Calculated properties

According to harmonic transition-state theory on rev-vdW-DF2, the reaction Si2H6* → SiH3SiH2* + H* on Si-terminated hexagonal MoSi2(10-11) (remark: this method missed its lab check on barriers; a bond is so stretched that an adsorbate may be little more than its pieces; the saddle is mainly another motion than the bond's breaking) has a log10 of the site-normalized backward rate constant in s⁻¹ at unit coverages, 300 °C of 2.1. According to harmonic transition-state theory on RPBE//rev-vdW-DF2, the reaction N2* → 2 N* on Si-terminated C49-TiSi2(021) (axes a < c < b) has a log10 of the site-normalized backward rate constant in s⁻¹ at unit coverages, 300 °C of -7.6 and a base-10 logarithm of the reactive sticking coefficient at 300 °C of -9.0. According to harmonic transition-state theory on optB88-vdW//rev-vdW-DF2, MoO(CH3)Cl3(a) → MoOCl3(a) + CH3(a) on the molybdenum (110) surface (remark: the same calculation in rev-vdW-DF2 missed its lab check on barriers; a lower path, on which other bonds change too, may exist; a reactant or product has no intact minimum) has a log10 of the site-normalized backward rate constant in s⁻¹ at unit coverages, 300 °C of -1.8. At the harmonic transition-state theory on RPBE//rev-vdW-DF2 level, the reaction Ru(CH2CHCH2)2(cod)* → Ru(cyclo[CCH2CH2CHCHCH2CH2CH])(CH2CHCH2)2* + H* on Ru(0001) (cod: 1,5-cyclooctadiene) (remark: it probably has a faster way to split) shows a log10 of the site-normalized backward rate constant in s⁻¹ at unit coverages, 300 °C of -6.3 and a base-10 logarithm of the reactive sticking coefficient at 300 °C of -17.5.